{"formula": "dissociation of adsorbed Al(CH3)I2 into adsorbed Al(CH3)I and I on Mo(110)", "xc": "harmonic transition-state theory on rev-vdW-DF2", "remark": "this method missed its lab check on barriers; an adsorbate has partly split; a pose with a barely broken bond is lower", "log10(k_rev/s⁻¹) at 300 °C, per site at unit coverages": 9.1}
{"formula": "MoC (molybdenum monocarbide)", "sg": "P-6m2, #187", "case": "vacancy-assisted Ge migration, substituting for Mo, as a complex with a vacant Mo site", "xc": "DFT (r2SCAN)", "remark": "not checked against measurements; activation energies built on it missed their lab check", "migration barrier within the (001) plane [eV]": 2.81, "Em (3D), upper bound [eV]": 3.55, "maximum saddle-point energy of the dopant-moving jumps, with the lowest dopant–vacancy pair as zero [eV]": 0.54}
{"formula": "amorphous HfO2 with an areal OH density of 6.7 groups/nm²", "case": "reaction O-AlMe2* + H2O → O-AlMe(OH)* + CH4 (co-reactant's ligand exchange; following O-H* + AlMe3 → O-AlMe2* + CH4; the grafted Al is bonded to one O and one OH of the surface), periodic surface cell, 1.19 nm²", "xc": "rev-vdW-DF2//r2SCAN+rVV10", "remark": "r2SCAN+rVV10 missed its lab check on barriers; a higher saddle may lie on the way; one patch of a glass that a learned potential made; the barrier may be largely the molecule's release from another site", "activation energy with respect to the adsorbed reactant [eV]": 0.78, "ETS − E(separated reactants) [eV]": 0.17, "energetic span of the reaction path, desorption included (largest rise from any state to a later one) [eV]": 0.78}
{"formula": "short-circuited W(110)/Hf0.5Zr0.5O2(001)/W(110) capacitor with a polar Pca2_1 film", "case": "8 cation planes thick, ordered alloy, bcc W strained to fit the film, single domain, polarization counted from cubic fluorite, with Ge in place of all the outermost cations at its top interface", "xc": "r2SCAN+rVV10", "remark": "not checked against measurements; an interface reacted; such voltages were far off in lab checks, mostly with the wrong sign", "built-in bias Vbi (TE minus BE electron barrier, D = 0) [V]": 0.30}
{"formula": "amorphous Nb2O5", "case": "reaction Nb-O + H2 → Nb-H + H-O of one molecule with one Nb-O bond, at one 3.99 Å bond picked for a low transition state, with the attacked Nb bonded to 6 O, and the leaving O to 2 Nb at angles of 55° and 167° to the bond", "xc": "PBE0-D3(BJ) on r2SCAN+rVV10 geometries", "remark": "a learned potential made the glass", "calculated supercell bandgap at the Γ point prior to insertion of the molecule [eV]": 4.87, "calculated zone-center band gap of the supercell with the intact molecule next to the reaction site [eV]": 4.86}
{"formula": "the aqueous cleavage of the Si-Ge bond of Si(GeH3)(SiH3)(OH)-GeH3 (a cluster model of SiGe) by HF", "case": "3 further explicit waters, etchant at 1 mol/L, associative path", "xc": "ωB97M-V/C-PCM//B3LYP-D4", "remark": "this method missed its lab check; the change with temperature is unreliable; ωB97M-V's barriers for Ge and SiGe are far above those from measured etch rates", "base-10 logarithm of the per-bond Eyring rate in s⁻¹ at 80 °C and an etchant concentration of 1 mol L⁻¹": -1.3}
{"formula": "4H-silicon carbide", "case": "nearest-neighbor P_Si–Ti_Si pair, polytype: 4H, charge: 0, electron spin: 1/2, sites: quasi-cubic Si + quasi-cubic Si, symmetry: ~C1", "xc": "PBEsol on HSE06 geometries", "total carbon spin population [electrons]": 0.17, "total phosphorus spin population [electrons]": 0.03, "total silicon spin population [electrons]": 0.25, "total titanium spin population [electrons]": 0.56}
{"formula": "Cu (copper)", "sg": "Fm-3m, #225", "case": "ordered alloy with Ag substituting for 1 of 16 Cu atoms, Cu15Ag (charge state 0, space group Im-3m)", "xc": "DFT (r2SCAN)", "remark": "good to about 1 Å³", "(V_alloy − V_host) per Ag atom [Å^3]": 6.3}